First-principles data

Calculations on a sheet of In2BrI [Amm2] (1 layer) with LDA (remark: doubtful) yield an ionization potential (IP) of 4.7 eV. With PBEsol, we obtain for the (010) surface plane of monoclinic HZO (HfZrO4) [P21/m] (slab thickness = 5.4 Å) (remark: doubtful: the cell's symmetry or starting geometry may have kept it from a lower structure) an ionization potential (IP) of 5.2 eV. With LDA, we obtain for the (11-20) surface plane of rhombohedral ScGaO3 [R-3] (slab thickness = 10.4 Å) an ionization potential (IP) of 6.9 eV. Calculations on a (0001)-oriented slab of germanium nitride (Ge3N4) (slab thickness of about 8 Å) with PBE0@PBE yield an ionization potential (IP) of 7.2 eV. With PBEsol, we obtain for the (110) surface of HfSnS4 [Imma] (10.2 Å film) an ionization potential (IP) of 6.2 eV. Calculations on the (110) surface plane of orthorhombic GeSiO4 [C2221] (slab thickness = 10.2 Å) with HSE06@PBE yield an ionization potential (IP) of 9.7 eV. Calculations on neutral antisite sulfur on the tellurium sublattice (S_Te) (next to 3 Sb) in a sheet of GeSb2S2Te2 (28-atom simulation cell) with PBE (remark: doubtful) yield an ionization potential (IP) of 5.1 eV. In the lab, the (110) surface of InAs (F-43m) shows an ionisation energy of 5.37 eV (single crystal, (110) face, 1x1 surface). With PBE, we obtain for the (110) surface plane of indium arsenide (InAs) (slab thickness = 13.1 Å) an ionization potential (IP) of 4.9 eV. Calculations on a sheet of BiSb3Te6 [Cm] (2 layers) with PBE+D3 yield an ionization potential (IP) of 4.7 eV. With PBE, we obtain for the (110) surface plane of tetragonal Na2BrF [P4/mmm] (slab thickness = 11.2 Å) an ionization potential (IP) of 6.5 eV. Calculations on P substituting for C in a sheet of C (3.12% P) with PBE+D3 yield an ionization potential (IP) of 4.5 eV. As measured, CaF2 (Fm-3m) has an ionisation energy of 11.96 eV (printed as work function, counted from valence band top). With HSE06@PBE, we obtain for the (010) surface plane of PbCl2-type calcium fluoride (slab thickness = 7.3 Å) an ionization potential (IP) of 9.8 eV. With vdW-DF, we obtain for the (010) surface plane of orthorhombic AlBN2 [Pmc21] (slab thickness = 5.0 Å) an ionization potential (IP) of 6.2 eV. Measurements on ZnO (P63mc) find an ionisation energy of 7.7 eV (hole-blocking layer, quoted as HOMO level). With LDA, we obtain for the (110) surface plane of cubic zinc oxide (ZnO) [F-43m] (slab thickness = 9.7 Å) an ionization potential (IP) of 6.3 eV. Calculations on the (001) surface plane of orthorhombic SiGe [Pmma] (5.6-Å-thick slab passivated with hydrogen) with PBEsol yield an ionization potential (IP) of 5.3 eV. With PBEsol, we obtain for the (10-10) surface of Li3N [P6/mmm] (12.5 Å film) an ionization potential (IP) of 2.8 eV. Calculations on the (001) surface plane of B1 rubidium chloride (slab thickness = 6.5 Å) with r²SCAN+D3(BJ) yield an ionization potential (IP) of 6.3 eV. With RPBE, we obtain for a (11-20)-oriented slab of lanthanum lutetium oxide (LaLuO3) (film thickness ~8 Å, plane indexed on the ordered lattice, Y replacing the outermost La atoms) an ionization potential (IP) of 4.2 eV. With r²SCAN, we obtain for the (11-20) surface plane of rhombohedral InAlP2 [R3m] (slab thickness = 9.9 Å) an ionization potential (IP) of 5.6 eV. Calculations on the (11-20) surface plane of B4 magnesium selenide (slab thickness = 8.4 Å) with HSE06@PBE yield an ionization potential (IP) of 6.9 eV. Calculations on a sheet of Mo2S3Se [Cm] (1 layer) with rVV10 (remark: doubtful) yield an ionization potential (IP) of 6.1 eV. Calculations on a 2D sheet of hexagonal InGaSe2 [P63mc] (1-layer) with r²SCAN+D3(BJ) (remark: doubtful) yield an ionization potential (IP) of 6.4 eV. With PBE+D3, we obtain for a neutral Se vacancy (3-fold site) in a sheet of Bi2Se3 (35-atom cell) an ionization potential (IP) of 5.4 eV. Calculations on the (001) surface of rutile CrO2 [P42/mnm] (5.8 Å film) with r²SCAN yield an ionization potential (IP) of 6.8 eV. With revPBE+D3(BJ), we obtain for the (11-20) surface plane of rhombohedral Li2Ag2Cl3Br [R3m] (slab thickness = 9.5 Å) an ionization potential (IP) of 6.1 eV. With PBE+D3(BJ), we obtain for a 2D sheet of rhombohedral HfZr2Se6 [R-3] (2-layer) an ionization potential (IP) of 5.5 eV. With HSE06, we obtain for the (010) surface plane of orthorhombic Li2AgCl3 [Immm] (slab thickness = 5.2 Å) an ionization potential (IP) of 7.0 eV. With PBE0@PBE, we obtain for the (100) surface plane of monoclinic Al4N3F3 [C2] (slab thickness = 8.1 Å) an ionization potential (IP) of 6.1 eV. Calculations on the (001) surface of SnGe2O6 [C2/c] (5.3 Å film) with PBEsol yield an ionization potential (IP) of 7.1 eV. Calculations on the (0001) surface of SnGe [R-3m] (7.2 Å film, hydrogen-capped) with PBEsol yield an ionization potential (IP) of 4.7 eV. With LDA, we obtain for the (11-20) surface of Zn5S3Se2 [R3m] (5.8 Å film) an ionization potential (IP) of 6.1 eV. With PBEsol, we obtain for a sheet of MgMnZn2Cl8 an ionization potential (IP) of 6.4 eV.